[HSE06 on r2SCAN geometries] amorphous InGaZnO4 (cooled at 270 K/ps), O atom (neighbours Ga at 1.77 Å (which has 4 O), Ga at 1.79 Å (4 O); 2.89 Å from the defect) at an O vacancy holding one H (charge -1; as H on metal; the missing O was bonded to 2 In and 2 Ga; nearest metals Ga at 1.8 Å, Ga at 2.3 Å, In at 2.5 Å, Zn at 3.4 Å and In at 3.5 Å) (remark: such values missed their lab check; a learned potential made the glass; the structure isn't a minimum in HSE06; it may ionize in a larger cell; metals trap two of the electrons, and in HSE06 such forms are almost never as stable as charge +1; includes a lasting rearrangement of the glass): ¹⁷O quadrupole coupling C_Q (eQV_zz/h) = -6.15 MHz, electric field gradient asymmetry parameter = 0.33